First-principles data

formula & space group & theory & bulk modulus [GPa] \\
\hline
B3 Be1 Ni2 & Cmcm & DFT (r2SCAN) & 227 \\
Sb1 Ti3 & Cmme & DFT (r2SCAN) & 117 \\
Co3 Fe1 La4 Si4 & P$\bar{4}$2m & DFT (r2SCAN) & 53 \\
C2 Ga1 Nb1 Sc2 & P6$_{3}$/mmc & DFT (r2SCAN) & 138 \\